DFT results

| formula | space group | method | result |
|---|---|---|---|
| hexagonal cesium lanthanum telluride CsLaTe<sub>2</sub> | P6<sub>3</sub>/mmc | DFT-PBEsol | single-crystal elastic constant C13 18.22 GPa; single-crystal elastic constant C33 44.91 GPa; single-crystal elastic constant C44 16.97 GPa; ν (Hill average) 0.273 |
| monoclinic tantalum niobium arsenide TaNbAs<sub>2</sub> | Pc | HISS | highest phonon frequency at q = 0 for the cell used in the calculation 303.5 cm-1 |